{"formula": "amorphous Ta2O5 with 4.7 OH per nm²", "case": "reaction [C2H3O2]* + MoO2Cl2 → Cl* + [C2H3O2]MoO2Cl* at a full inhibitor layer of acetic acid (bound by AcOH + OH* → C2H3O2* + H2O; 3.9 per nm²), less one molecule per cell,, 1.27 nm² cell", "xc": "rev-vdW-DF2//r2SCAN+rVV10", "remark": "not checked against measurements; one patch of a glass that a learned potential made; the slab has a lower form", "transition-state energy relative to the separated reactants [eV]": -0.80, "activation barrier from the adsorbed state [eV]": 0.66}
{"formula": "bare Ru(0001) slab", "case": "reaction [C2H5O]* + HfCl4 → Cl* + [C2H5O]HfCl3 at a full inhibitor layer of ethanol (bound by EtOH → C2H5O* + ½ H2; 5.7 per nm²), 1.57 nm² cell", "xc": "rev-vdW-DF2//r2SCAN+rVV10", "remark": "not checked against measurements; a lower path may exist; from a constrained structure, not a true saddle; the top may be a constrained point on the way into the layer", "transition-state energy relative to the separated reactants [eV]": -0.04}
{"formula": "amorphous SiO2 with 4.1 OH per nm²", "case": "reaction O-H* + ZrCl4 → O-ZrCl3* + HCl at a full inhibitor layer of (dimethylamino)trimethylsilane (bound by SiMe3(NMe2) + H* → SiC3H9* + C2H7N; 2.8 per nm²), less one molecule per cell,, 1.45 nm² cell", "xc": "optB88-vdW//r2SCAN+rVV10", "remark": "not checked against measurements; one patch of a glass that a learned potential made; the slab has a lower form", "transition-state energy relative to the separated reactants [eV]": -0.36, "activation barrier from the adsorbed state [eV]": 0.62, "TS energy on the inhibited surface relative to that on the uninhibited surface, each at its best site [eV]": 0.32, "reaction energy from the separated reactants to the adsorbed products [eV]": -0.67, "E(separated products) − E(separated reactants) [eV]": -0.18}
{"formula": "a-HfO2 slab with 6.7 surface OH per nm²", "case": "reaction [C4H10O3P]H* + MoCl5 → [C4H10O3P]MoCl4* + HCl at a full inhibitor layer of butylphosphonic acid (bound by BuPO3H2 + OH* → PC4H10O3* + H2O; 3.3 per nm²), 1.19 nm² cell", "xc": "rev-vdW-DF2//r2SCAN+rVV10", "remark": "not checked against measurements; an unconfirmed saddle; one patch of a glass that a learned potential made", "transition-state energy relative to the separated reactants [eV]": 0.37, "activation barrier from the adsorbed state [eV]": 0.89}
{"formula": "amorphous Si3N4 with 4.3 NH2 and 4.3 NH per nm²", "case": "reaction N-[C3H7Cl2Si]* + HfCl4 → N-HfCl3* + [C3H7Cl2Si]Cl at a full inhibitor layer of trichloro(propyl)silane (bound by Si(nPr)Cl3 + H* → SiC3H7Cl2* + HCl; 2.6 per nm²), 1.16 nm² cell", "xc": "optB88-vdW//r2SCAN+rVV10", "remark": "not checked against measurements; a higher saddle may lie on the way; its edge-sharing tetrahedra may be unusually reactive; one patch of a glass that a learned potential made; the slab has a lower form", "transition-state energy relative to the separated reactants [eV]": 2.32, "activation barrier from the adsorbed state [eV]": 3.13}
{"formula": "bare Cu(111) slab", "case": "reaction [C2H3O2]* + Hf(NO3)4 → NO3* + [C2H3O2]Hf(NO3)3* at a full inhibitor layer of acetic acid (bound by AcOH → C2H3O2* + ½ H2; 6.7 per nm²), less one molecule per cell,, 1.48 nm² cell", "xc": "r2SCAN+rVV10", "remark": "not checked against measurements; from a constrained structure, not a true saddle; the top may be a constrained point on the way into the layer", "transition-state energy relative to the separated reactants [eV]": -0.60}
{"formula": "amorphous Al2O3 with 7.2 OH per nm²", "case": "reaction [C5H9O2]* + MoO2Cl2 → Cl* + [C5H9O2]MoO2Cl* at a full inhibitor layer of pivalic acid (bound by tBuCOOH + OH* → C5H9O2* + H2O; 3.6 per nm²), 1.11 nm² cell", "xc": "optB88-vdW//r2SCAN+rVV10", "remark": "not checked against measurements; a higher saddle may lie on the way; an unconfirmed saddle; one patch of a glass that a learned potential made; the slab has a lower form", "transition-state energy relative to the separated reactants [eV]": 1.85, "activation barrier from the adsorbed state [eV]": 2.27}
{"formula": "clean TiN (100) facet", "case": "reaction Ru(tmm)(CO)3 → Ru(tmm)(CO)2* + CO* (Ru(tmm)(CO)3 = tricarbonyl(trimethylenemethane)ruthenium) at a full inhibitor layer of aniline (bound by aniline → C6H6N* + ½ H2; 4.5 per nm²), 1.78 nm² cell", "xc": "optB88-vdW//r2SCAN+rVV10", "remark": "not checked against measurements; from a constrained structure, not a true saddle; its electronic state is in doubt; the inhibitors move aside, over an unknown barrier", "transition-state energy relative to the separated reactants [eV]": 4.18, "activation barrier from the adsorbed state [eV]": 4.71, "TS energy on the inhibited surface relative to that on the uninhibited surface, each at its best site [eV]": 4.75}
{"formula": "bare W(110) slab", "case": "reaction [C4H9N]H* + Hf(NMe2)4 → [C4H9N]Hf(NMe2)3* + HNMe2 (Hf(NMe2)4 = tetrakis(dimethylamido)hafnium) at a full inhibitor layer of butylamine (bound by BuNH2 → C4H10N* + ½ H2; 6.1 per nm²), less one molecule per cell,, 1.48 nm² cell", "xc": "rev-vdW-DF2//r2SCAN+rVV10", "remark": "not checked against measurements; from a constrained structure, not a true saddle", "transition-state energy relative to the separated reactants [eV]": 6.94, "activation barrier from the adsorbed state [eV]": 7.46}
{"formula": "clean Si(001)-2×1, with one C atom just under the site", "case": "reaction PH3(g) → PH2* + H* (dissociative adsorption) at the two atoms of one dimer (bare Si and bare Si), 2.36 nm² cell", "xc": "HSE06-D3(BJ)//r2SCAN+rVV10", "remark": "r2SCAN+rVV10 missed its lab check on barriers", "transition-state energy relative to the separated reactants [eV]": -0.63, "ΔE‡_rev [eV]": 2.02}
{"formula": "amorphous SiBCN with 8% H (modelled as Si28B24N54C8H10)", "case": "reaction Si-C + H2O → Si-OH + H-C of one molecule with one Si-C bond, at one 1.9 Å bond picked as typical, with the attacked Si bonded to 2 N and 2 C, and the leaving C to 2 B and 2 Si at angles of 95°, 115° and 130° to the bond", "xc": "PBE0-D3(BJ) on r2SCAN+rVV10 geometries", "remark": "barely checked against measurements; the glass is a bond-switching model; other bonds change too; this glass's gap and easiest reactions may be those of defects; probably about 0.2 eV too low, to judge by coupled cluster on molecules; the attacked bond doesn't fully break", "energy of the activated complex relative to the free gas and the bare glass [eV]": 2.27, "activation energy E_a from the lowest-energy pre-reaction state at the bond [eV]": 2.55}
{"formula": "Cu2O(100) with a bridging OH density of 5.6 nm⁻², as a model of the native oxide on Cu", "case": "reaction Ru(PhEt)(Et-chd) → Ru(PhEt)* + Et-chd (Ru(PhEt)(Et-chd) = (1-ethyl-1,4-cyclohexadiene)(ethylbenzene)ruthenium), 1.43 nm² cell", "xc": "r2SCAN+rVV10", "remark": "this method missed its lab check on barriers; a higher saddle may lie on the way; a lower path may exist", "transition-state energy relative to the separated reactants [eV]": 1.28}